Ge2 Rh2 Tm1 (space group No. 139)
functional: DFT-r2SCAN
real permittivity ε′ at 633 nm: -0.78
imaginary dielectric function ε2(633 nm): 16

Au1 Ca1 Ga4 (space group No. 63)
functional: DFT-r2SCAN
real permittivity ε′ at 633 nm: -13
imaginary dielectric function ε2(633 nm): 29

B1 Ca2 Ir2 Sn2 (space group No. 12)
functional: DFT-r2SCAN
real permittivity ε′ at 633 nm: 3.7
imaginary dielectric function ε2(633 nm): 14

SmCr2Si2 (space group I4/mmm)
functional: DFT-r2SCAN
real permittivity ε′ at 633 nm: 17
imaginary dielectric function ε2(633 nm): 24

B2 Li1 Ru2 (space group No. 127)
functional: DFT-r2SCAN
real permittivity ε′ at 633 nm: 7.8
imaginary dielectric function ε2(633 nm): 23

Hf1 Mo1 Nb1 Zn1 (space group No. 99)
functional: DFT-r2SCAN
real permittivity ε′ at 633 nm: 1.9
imaginary dielectric function ε2(633 nm): 25

Al1 Ce1 Ni4 (space group No. 65)
functional: DFT-r2SCAN
real permittivity ε′ at 633 nm: -7.3
imaginary dielectric function ε2(633 nm): 21

Ir3 Pt1 Rh3 (space group No. 148)
functional: DFT-r2SCAN
real permittivity ε′ at 633 nm: -33
imaginary dielectric function ε2(633 nm): 35

Pt2 Sc1 Zn4 (space group No. 136)
functional: DFT-r2SCAN
real permittivity ε′ at 633 nm: -6.7
imaginary dielectric function ε2(633 nm): 17

Ba2 Ca1 O6 Re1 (space group No. 225)
functional: DFT-r2SCAN
real permittivity ε′ at 633 nm: 4.1
imaginary dielectric function ε2(633 nm): 0.04

B1 Rh6 Si1 Y2 (space group No. 225)
functional: DFT-r2SCAN
real permittivity ε′ at 633 nm: 4.1
imaginary dielectric function ε2(633 nm): 28

Rh (space group Cmcm)
functional: DFT-r2SCAN
real permittivity ε′ at 633 nm: -31
imaginary dielectric function ε2(633 nm): 39

TiFe3 (space group Cmcm)
functional: DFT-r2SCAN
real permittivity ε′ at 633 nm: 3.8
imaginary dielectric function ε2(633 nm): 24

Cu4 Hf3 Si6 (space group No. 139)
functional: DFT-r2SCAN
real permittivity ε′ at 633 nm: -0.04
imaginary dielectric function ε2(633 nm): 25

Pt1 Rh1 W2 (space group No. 65)
functional: DFT-r2SCAN
real permittivity ε′ at 633 nm: 0.95
imaginary dielectric function ε2(633 nm): 36

Bi2 Pd9 Sc1 (space group No. 123)
functional: DFT-r2SCAN
real permittivity ε′ at 633 nm: -0.98
imaginary dielectric function ε2(633 nm): 34